Computed values

Compound; Case; Functional; Remark; ΔBE(Ti 2p3/2) vs. the substrate peak [eV]
bare rutile TiO2(110); "surface Ti atom (bonded to 5 O, and to N of the adsorbate; 1.0 Å below the adsorbate-free surface's top heavy atom) beside the adsorbed product of the step NH3 → NH2* + H* (NH3 dissociates at a bond to H), coverage 0.87 per nm²"; PBEsol ΔSCF on r²SCAN+rVV10 geometries; "the product may have lower forms; less sure, as electrons probably drifted into a level that the hole pulls down; less sure for a transition metal in a compound"; 0.10